We ran DFT (r2SCAN) on TiV$_{2}$ [I4/mmm] and found that its formation energy from the elements is 0.0 eV/atom.
Experimentally, OsS2 (Pa-3) has a formation enthalpy of -147 kJ/mol. We ran r²SCAN+rVV10 on erlichmanite (OsS$_{2}$) and found that its formation energy from the elements is -0.5 eV/atom.